Sn₆PTe₃Se₂ (C2/m, #12) by r2SCAN+rVV10 -> ⟨q_Bader⟩(Sn) 0.79 e, ⟨q_Bader⟩(P) -0.99 e, ⟨q_Bader⟩(Te) -0.66 e, ⟨q_Bader⟩(Se) -0.87 e
LaPtSb (P6₃/mmc, #194) by HSE06 -> theoretical band gap 0.00 eV
Ba₃OS₂ (C2/c, #15) by r2SCAN+rVV10 -> per-atom electron population of the occupied Ba(5p) states 5.9, barium 5p band centre (filled states only, valence band top at zero) -11.39 eV, per-atom electron population of the occupied O(2p) states 5.4, oxygen 2p band centre (filled states only, valence band top at zero) -1.03 eV, per-atom electron population of the occupied S(3p) states 5.4, sulfur 3p band centre (filled states only, valence band top at zero) -0.72 eV
Ag₆TeSe₂ (C2/c, #15) by r2SCAN -> average Bader volume of Ag 19.7 Å^3, average Bader volume of Te 31.8 Å^3, average Bader volume of Se 24.2 Å^3